Formula  Space group  System  Theory  Remark  Np↑ − Np↓ in the atom's PAW sphere [electrons]
alpha-quartz SiO2  P3221, no. 154  fluorine–phosphorus complex (F(O)–P(Si)), charge +1, spin 1/2, about C1 symmetry, nucleus: O with 1 P at 1.53 Å and 1 Si at 1.68 Å, 1.53 Å from the atom with the most spin  DFT-HSE06  this charge is never the stable one  0.083
ferroelectric orthorhombic HfO2  -  nitrogen on the oxygen site (N(O)), charge 0, spin 1/2, on the O site with 3 Hf at a mean 2.10 Å, about C1 symmetry, nucleus: O with 4 Hf at 2.12 to 2.26 Å, 2.8 Å from the atom with the most spin  DFT-HSE06  the electron may be partly the host's own  0.019
InGaZnO4  P2/m  W on In's site next to a vacancy of In, Ga and Zn ordered in rows, charge +2, spin 1, on the In site with 6 O at a mean 2.19 Å and the In site with 6 O at a mean 2.19 Å, about C2 symmetry, nucleus: O with 1 Zn at 2.04 Å and 2 In at 2.20 to 2.22 Å, with the most spin, mean of 2 alike  DFT-HSE06  -  0.713
HfZrO4  Pc  La on Hf's site, polar orthorhombic phase, Hf and Zr in alternate (001) planes, charge +1, spin 1, about C1 symmetry, nucleus: O with 2 Hf at 2.14 to 2.20 Å, 1 Zr at 2.28 Å and 1 O at 2.31 Å, with the most spin  DFT-HSE06  a lower, rearranged state exists; the defect's images may have set the spin's place  0.513
monoclinic Ga2O3  -  nitrogen at an interstitial site (N(i)), charge +1, spin 1, about Cs symmetry, nucleus: O with 3 Ga at 1.84 to 1.92 Å, 2.69 Å from the atom with the most spin, mean of 2 alike  DFT-HSE06  -  0.022
Al1 N1  -  germanium on the nitrogen site (Ge(N)), charge +1, spin 1, about Cs symmetry, nucleus: N with 4 Al at 1.86 to 1.90 Å, 3.05 Å from the atom with the most spin, mean of 2 alike  DFT-HSE06  -  0.057
N2 O1 Si2  Cmc21, no. 36  vacancy–vacancy complex (V(O)–V(Si)), charge -3, spin 1/2, about C1 symmetry, nucleus: N with 2 Si at 1.61 to 1.62 Å, 3.77 Å from the atom with the most spin  DFT-HSE06  -  0.005
O1 Zn1  -  nitrogen–hydrogen complex (N(O)–H(i)), charge +1, spin 1/2, about Cs symmetry, nucleus: O with 4 Zn at 1.89 to 2.00 Å, 3.21 Å from the atom with the most spin  DFT-HSE06  -  0.039
beta-Si3N4  P63/m, no. 176  carbon–phosphorus complex (C(N)–P(Si)), charge -1, spin 1/2, on the N site with 3 Si at a mean 1.74 Å, about Cs symmetry, nucleus: N with 2 Si at 1.68 to 1.71 Å and 1 P at 1.82 Å, 1.82 Å from the atom with the most spin, mean of 2 alike  DFT-HSE06  this charge is never the stable one  0.075
alpha-Al2O3  -  vacancy–hydrogen complex (V(Al)–H(i)), charge 0, spin 1, about C1 symmetry, nucleus: O with 4 Al at 1.86 to 2.05 Å, 4.7 Å from the atom with the most spin  DFT-HSE06  the ground state is unsure  0.123
HfSiO4  I41/amd  N on O's site next to a vacancy of O, charge +2, spin 1/2, about Cs symmetry, nucleus: O with 1 Si at 1.63 Å and 2 Hf at 2.09 to 2.35 Å, 2.91 Å from the atom with the most spin, mean of 2 alike  DFT-HSE06  -  0.011
anatase TiO2  -  aluminum–vacancy complex (Al(Ti)–V(O)), charge +2, spin 1/2, about C1 symmetry, nucleus: O with 3 Ti at 1.92 to 2.00 Å, 2.73 Å from the atom with the most spin  DFT-HSE06  the defect's images may have set the spin's place  0.030
cubic In2O3  -  iron on the indium site (Fe(In)), charge 0, spin 5/2, on the In site with 6 O at a mean 2.19 Å, about C2 symmetry, nucleus: O with 1 Fe at 2.09 Å and 3 In at 2.16 to 2.24 Å, 2.09 Å from the atom with the most spin, mean of 2 alike  DFT-HSE06  -  0.083
diamond cubic Si  Fd-3m  As on Si's site next to interstitial N, charge +1, spin 1/2, about C1 symmetry, nucleus: N with 3 Si at 1.74 to 1.79 Å, part of the defect, 1.74 Å from the atom with the most spin  DFT-HSE06  this charge is never the stable one  0.010
wurtzite GaN  P63mc  B on Ga's site next to B on Ga's site, charge +1, spin 1/2, about C1 symmetry, nucleus: N with 1 B at 1.60 Å and 2 Ga at 2.00 to 2.01 Å, with the most spin  DFT-HSE06  -  0.539